DFT results

tetragonal MnNb$_{4}$Ta$_{3}$ (P4/mmm) was studied in r²SCAN+rVV10, where its volume equals 17 Å3/atom.
monoclinic Al$_{2}$Zn$_{3}$Ag$_{3}$ (C2/m) was studied in r²SCAN, where its unit-cell edge length a equals 12.16 Å, its lattice constant b equals 4.554 Å, its cell parameter along the c axis equals 5.021 Å, its mass per unit volume equals 7.458 g/cm^3, its average nearest-neighbour interatomic distance equals 2.651 Å and its lattice angle β of the conventional cell equals 113.3 deg.
Within SCAN+rVV10, the (101) surface of Ir4Cu (I4/m) (12.8 Å film) is found to have a near-Fermi-level density of states (DOS, window half-width ≈ 0.2 eV) of 0.843 states/eV per atom.
Within PET-OMat-S (machine-learned potential), tetragonal Co$_{2}$RuGeSi$_{2}$ (P4mm) is found to have a bulk modulus K of 176 GPa.